Simulation summary

formula	system	method	remark	result
SiO2(101) (α-cristobalite, single SiOH: 4.9 nm⁻²)	C atom (in C13H17HfO; bonded to 3 H and C; one of 2 alike) of the adsorbed product of the step O-H* + Hf(MeCp)2Me(OMe) → O-Hf(MeCp)2(OMe)* + CH4, adsorbate coverage of 0.61 per nm²	r2SCAN ΔSCF on r2SCAN+rVV10 geometries	not checked against measurements; the product may have lower forms	core-level C 1s binding-energy shift (relative to C bonded to 3 H and C in gaseous Hf(MeCp)2Me(OMe)) -0.20 eV; initial-state part of the C 1s shift (relative to C bonded to 3 H and C in gaseous Hf(MeCp)2Me(OMe)) 0.45 eV; final-state (screening) part of the C 1s shift (relative to C bonded to 3 H and C in gaseous Hf(MeCp)2Me(OMe)) -0.65 eV
F/Si(100)-(2×1) (1 ML, one F per dimer atom)	C atom (bonded to H and 2 C; one of 3 alike) of intact adsorbed pyridine, adsorbate coverage of 0.85 per nm²	PBEsol ΔSCF on r2SCAN+rVV10 geometries	not checked against measurements; at best metastable, as a reacted form is lower; less sure, as electrons probably drifted into a level that the hole pulls down	core-level C 1s binding-energy shift (relative to C bonded to H and 2 C in gaseous pyridine, 1.39 and 1.39 Å from its heavy neighbours) 0.86 eV
hydroxylated α-Al2O3(0001) slab carrying 15.3 bridging OH groups per square nanometer of surface	C atom (in C8H11O2Si; bonded to 2 C and Si) of the adsorbed product of the step O-H* + SiPh(OMe)3 → O-SiPh(OMe)2* + MeOH, adsorbate coverage of 0.73 per nm²	PBEsol ΔSCF on r2SCAN+rVV10 geometries	not checked against measurements; the product may have lower forms	core-level C 1s binding-energy shift (relative to C bonded to 2 C and Si in gaseous SiPh(OMe)3) -0.83 eV
clean monoclinic HfO2(-111) surface	C atom (bonded to H and 2 C) of intact adsorbed hexafluoroacetylacetone (enol), adsorbate coverage of 0.76 per nm²	r2SCAN ΔSCF on r2SCAN+rVV10 geometries	not checked against measurements; at best metastable, as a reacted form is lower	C 1s core-level shift (CLS) referenced to C bonded to H and 2 C atoms in gas-phase hexafluoroacetylacetone (Hhfac) -2.08 eV; initial-state part of the C 1s shift (relative to C bonded to H and 2 C in gaseous Hhfac) -0.67 eV; final-state (screening) part of the C 1s shift (relative to C bonded to H and 2 C in gaseous Hhfac) -1.41 eV